According to r²SCAN, LiIrB [Fddd] has an elastic modulus c44 of 78.1 GPa, an elastic modulus c55 of 70.0 GPa and an elastic modulus c66 of 109 GPa.

According to r²SCAN, BiO5RbSr2 [Immm, orthorhombic] has a shortest Bi–O distance of 2.10 angstrom, a shortest Sr–O distance of 2.42 angstrom and a shortest Rb–O distance of 3.16 angstrom.

According to r²SCAN, Al2Ca2Mg [Immm, orthorhombic] has an absorption cross section per unit volume of a small sphere in water from 400 to 700 nm of 25 μm²/μm³ and an absorption cross section per unit volume of a small sphere in water from 700 to 1350 nm of 4.1 μm²/μm³.

According to r²SCAN, Cu3MnS4 [P-43m, cubic] has a hydrostatic pressure coefficient of the energy gap of -67.2 meV/GPa, a theoretical volume deformation potential of the band gap aV of 2.98 eV, a theoretical direct-gap volume deformation potential aV of 2.82 eV, a volume dependence of the magnetic moment, ∂ln m/∂ln V of 0.07 and an inverse volume compressibility of 44.4 GPa.

According to r²SCAN, Ni2PtSn6 [P-31m, trigonal] has a bandwidth of hyperbolic dispersion of 0.00 eV and a mean interband ε″ (800–2500 nm) of 54.

According to HSE, Cl9InK3Mn2 [P-3m1, trigonal] has a largest absolute integrated magnetization in any Mn atomic sphere of 4.39 μ_B and a largest absolute integrated magnetization in any In atomic sphere of 0.28 μ_B.

At the r2SCAN+U+rVV10 level, CoF12Ta2 [P-1, triclinic] shows an elastic modulus c24 of 0.6 GPa, an elastic modulus c25 of -0.9 GPa, an elastic modulus c26 of 0.7 GPa, an elastic modulus c34 of -0.6 GPa, an elastic modulus c35 of -3.2 GPa and an elastic modulus c36 of 1.8 GPa.

At the r²SCAN level, hexagonal lithium iodate shows an elastic modulus c11 of 89.7 GPa, an elastic modulus c12 of 34.4 GPa, an elastic modulus c13 of 9.5 GPa, an elastic modulus c33 of 56.7 GPa and an elastic modulus c44 of 17.7 GPa. In experiments on LiIO3 (P63), the C11 is 82.5 GPa (α, single crystal), the C12 is 31.84 GPa (hexagonal, single crystal, 298 K, constant electric field), the C13 is 20.8 GPa (α, single crystal), the C33 is 55.9 GPa (α, single crystal) and the C44 is 18 GPa (α, single crystal, constant electric field).

At the r²SCAN level, AgF5Ge [C2/c, monoclinic] shows a me* of 0.53 m₀.

At the r²SCAN level, BiNaO6Sr3 [R-3c, rhombohedral] shows an elastic shear modulus of 48.9 GPa, a Young's modulus (Y) of 124 GPa, a transverse contraction ratio of 0.26, a density of 5.84 g/cm^3, an inverse volume compressibility of 86.8 GPa and a universal anisotropy index (5G_V/GR + KV/KR − 6) of 0.15.

At the r²SCAN level, C2Ta2Ti [C2/c, monoclinic] shows an E_form of -0.73 eV atom⁻¹.

At the HSE level, CuF6Y [R-3, rhombohedral] shows a theoretical band-gap energy of 4.34 eV.

According to HSE, Ce2Rb2Se6V [C2/m, monoclinic] has a theoretical smallest direct band-gap energy Eg,dir of 0.25 eV.

At the r²SCAN level, PtTa8 [Fmmm, orthorhombic] shows a Ta 5d projected DOS at the Fermi level (states/eV per Ta atom) of 0.76 and a Pt 5d projected DOS at the Fermi level (states/eV per Pt atom) of 0.30.

At the r²SCAN level, AsBi12O20 [I23, cubic] shows a Bi 6s projected DOS at the Fermi level (states/eV per Bi atom) of 0.020, a Bi 6p projected DOS at the Fermi level (states/eV per Bi atom) of 0.31, an As 4s projected DOS at the Fermi level (states/eV per As atom) of 0.002, an As 4p projected DOS at the Fermi level (states/eV per As atom) of 0.006 and an O 2p projected DOS at the Fermi level (states/eV per O atom) of 0.038.

At the r²SCAN level, La3PdRh [P-1, triclinic] shows an atomic volume of 29.0 A^3/atom.